We ran r2SCAN on HSE06 geometries on substitutional P on the Ga site in zinc-blende AsGa (F$\bar{4}$3m) (charge +1, spin 1/2, about C3v symmetry, nucleus: As with 4 Ga at 2.45 to 2.46 Å, 3.99 Å from the atom with the most spin, mean of 6 alike) and found that its quadrupole coupling eQVzz/h of ⁷⁵As is 9.29 MHz and its net spin on the atom (in its Voronoi cell) is 0.012 electrons.